DFT results

compound  method  remark  adatom adsorption energy at the lower step edge, referenced to the isolated atom (negative if bound) [eV]
single Mo adatom at a close-packed step on the Pd(100) surface  RPBE  the same calculation in r2SCAN+rVV10 missed its lab check on metal adatoms; the adatom is metastable, as it's lower once it enters or rearranges the surface; the slab's magnetism may be an artefact  -4.634